## Ge34Sb5 in P-1, (001) surface
r2SCAN+rVV10 results
work function: 4.73 eV

## RuAlHg₇Ag₁₆Si₇O₃₂ in Cmm2, no. 35
DFT-HSE06 results
computed band gap: 1.09 eV

## ordered Sr₀.₅Ca₀.₅HfO₃(001) slab in P4₂mc, no. 105
r2SCAN+rVV10 results
remark: may be polar
surface energy: 1.67 J/m²

## plutonyl sulfate in C2/c, no. 15
DFT-HSE06 results
computed band gap: 3.58 eV

## GdKO₂ in R3̄m, no. 166
DFT-HSE06 results
computed band gap: 5.29 eV

## ordered Cs₀.₅Li₀.₅Sn in P6₃/mmc, no. 194
r2SCAN+rVV10 results
energy of formation: -0.38 eV per atom

## LuScMg4Rh4 in Amm2, (021) surface
DFT-r2SCAN results
surface energy: 1.30 J/m²

## Zr2CO in Fd-3m
DFT-r2SCAN results
net moment: 0.00 μB per atom

## LaLi₃Sb₂ in P3̄m1, no. 164
DFT-r2SCAN results
bulk modulus: 43 GPa

## CaFe16Ge7O32 in Cm
r2SCAN+U results
energy of formation: -1.75 eV per atom

## inverse spinel nickel aluminate in Imma, no. 74, start: r²SCAN
G0W0 from r2SCAN results
band gap by G0W0 from r2SCAN: 4.10 eV
least direct gap within one spin by G0W0 from r2SCAN: 4.10 eV
splitting of the conduction edge between the spins by G0W0 from r2SCAN: 0.00 eV
splitting of the valence edge between the spins by G0W0 from r2SCAN: 0.00 eV
measured: NiAl2O4 (spinel, Fd-3m): optical gap = 3.34 eV (ceramic, 298 K, UV-Vis absorption)

## PuNaO₃ in Pnma, no. 62
DFT-r2SCAN results
bulk modulus: 94 GPa

## ZnMo₂Si₂(110) slab in P4/mbm, no. 127
DFT-r2SCAN results
work function: 4.23 eV

## Li8Hf3TiN8 in Pm
DFT-r2SCAN results
bulk modulus: 130 GPa

## Au₄Nb₂Ta₇C₆ in P2/m, no. 10
DFT-r2SCAN results
energy of formation: -0.54 eV per atom

## Al₆ZnAs₄Se₄ in Pm, no. 6
G0W0 from r2SCAN (with r2SCAN's spin-orbit coupling added) results
computed least direct gap by G0W0 with spin-orbit coupling: 2.90 eV
computed excess of the least direct gap over the band gap by G0W0 with spin-orbit coupling: 0.00 eV

## TiInCuS₃ in Cmcm, no. 63
DFT-HSE06 results
computed band gap: 0.16 eV

## PbMo₃O₁₄P₂ in P2₁/m, no. 11
r2SCAN+U results
energy of formation: -2.13 eV per atom

## BiRaCsTeO₆ in P4₂/mmc, no. 131
DFT-PBEsol results
net moment: 0.00 μB per atom

## Al₂CS in I4̄2d, no. 122
r2SCAN+rVV10 results
volume: 15.1 Å³ per atom

## ZrBaP₂ in P6₃/mmc, no. 194
DFT-r2SCAN results
density: 4.86 g/cm³
energy above competing phases: 30 meV/atom
cohesive energy: 4.99 eV/atom
states at Fermi level: 0.14 per eV per atom

## CuBiO₂ in C2/c, no. 15
DFT-r2SCAN results
net moment: 0.00 μB per atom

## Hf₆BaN₉ in R3̄, no. 148, helium in an interstitial position
DFT-r2SCAN results
binding energy of one added He atom: -0.08 eV
volume that one added He atom takes up: 0.8 Å³
change of the cell's net moment with one He atom added: 0.00 μB

## CoFe₄P₄ in Cm, no. 8
DFT-r2SCAN results
bulk modulus: 131 GPa

## Rb₂B₁₀O₁₄(OH)₄·H₂O in P1̄, no. 2, neutral oxygen monovacancy
DFT-r2SCAN results
change of the net moment by a vacancy: 0.00 μB

## AlFeV₁₀ in P3̄m1, no. 164
DFT-r2SCAN results
net moment: 0.00 μB per atom

## La2Pd2Al in Immm
DFT-r2SCAN results
density: 7.39 g/cm³
energy above competing phases: 21 meV/atom
cohesive energy: 4.75 eV/atom
states at Fermi level: 0.70 per eV per atom

## Ga₂Ta in Cmcm, no. 63
DFT-r2SCAN results
bulk modulus: 152 GPa

## NbBaF₇ in Pa3̄, no. 205
DFT-r2SCAN results
energy of formation: -3.77 eV per atom

## ordered NbPtIn₀.₇₅Ga₀.₂₅(100) slab in Pmm2, no. 25
r2SCAN+rVV10 results
surface energy: 1.75 J/m²

## LuInSe2 in R-3m
r2SCAN+rVV10 results
energy of formation: -1.43 eV per atom

## Ag₂RaGeS₄(101̄0) slab in P3₁21, no. 152
r2SCAN+rVV10 results
ionization potential: 4.51 eV